trigonal TiHfNbC3 (space group P3m1) was studied in PET-OMAD-S (machine-learned potential), where its elastic constant C44 equals 192.8 GPa and its ν_VRH equals 0.228.
rhombohedral ScInGa2O6 (space group R3) was studied in SevenNet-0 (machine-learned potential), where its elastic constant C44 equals 54.49 GPa, its highest zone-center phonon frequency of the computed cell equals 613.0 cm⁻¹, its ΔE_mix vs. R3 ScIn3O6 and R3 ScGa3O6 equals 11.87 meV per atom, its ν_VRH equals 0.328, its speed of sound (longitudinal, polycrystalline) equals 6.480 km/s and its polycrystalline transverse sound velocity equals 3.277 km/s.
rhombohedral Ga3B2As4Sb (space group R3m) was studied in MACE-MPA-0+D3(BJ) (machine-learned potential), where its elastic constant C44 equals 24.11 GPa.
trigonal TaVN2 (space group P321) was studied in PET-OMAD-S (machine-learned potential), where its elastic constant C44 equals 186.5 GPa and its highest zone-center phonon frequency of the computed cell equals 776.4 cm⁻¹.
trigonal Zn4Hg4S4TeSe3 (space group P3m1) was studied in Stillinger-Weber (force field), where its elastic constant C44 equals 24.53 GPa, its highest zone-center phonon frequency of the computed cell equals 406.5 cm⁻¹ and its ΔE_mix vs. P3m1 ZnHgSSe and P3m1 ZnHgSTe equals 1.831 meV per atom.
Within PET-OMat-S (machine-learned potential), trigonal HfSiC2 (space group P3m1) is found to have an elastic constant C44 of 13.13 GPa.
Within PET-OMat-S (machine-learned potential), RuCoPd2Si8 (space group R-3m) is found to have an elastic constant C44 of 45.52 GPa and a highest zone-center phonon frequency of the computed cell of 357.0 cm⁻¹.
hexagonal Co2PBr (space group P-6m2) was studied in PET-OMat-S (machine-learned potential), where its elastic constant C44 equals 7.79 GPa.
tetragonal Rb2AgSbI6 (space group P4/mmm) was studied in PET-MAD-S 1.6 (machine-learned potential), where its elastic constant C44 equals 3.94 GPa, its highest zone-center phonon frequency of the computed cell equals 124.2 cm⁻¹, its ν_VRH equals 0.325, its speed of sound (longitudinal, polycrystalline) equals 2.494 km/s, its polycrystalline transverse sound velocity equals 1.271 km/s and its θD from the mean sound velocity equals 120.5 K.
Within MEAM (force field), trigonal CoCu (space group P-3m1) is found to have an elastic constant C44 of 51.55 GPa.
ferroelectric LiTaO3 was studied in CHGNet 0.3.0 (machine-learned potential), where its elastic constant C44 equals 67.22 GPa, its ν_VRH equals 0.248, its speed of sound (longitudinal, polycrystalline) equals 5.177 km/s, its polycrystalline transverse sound velocity equals 2.996 km/s and its θD from the mean sound velocity equals 446.1 K. As measured, it has a C44 of 96 GPa, a Poisson's ratio of 0.207 (trigonal, 298 K, Hill average of single-crystal elastic constants), a longitudinal speed of sound of 6.19 km/s, a transverse speed of sound of 3.514 km/s (trigonal, 298 K, Hill average of measured adiabatic single-crystal elastic constants) and a Debye temperature of 452 K (diffraction, tantalum-rich crystal, X-ray Debye-Waller factor).
Within MACE-MPA-0 (machine-learned potential), tetragonal FeCu (space group P4/mmm) is found to have an elastic constant C44 of 97.54 GPa, a ν_VRH of 0.339, a speed of sound (longitudinal, polycrystalline) of 5.162 km/s, a polycrystalline transverse sound velocity of 2.550 km/s and a θD from the mean sound velocity of 372.6 K.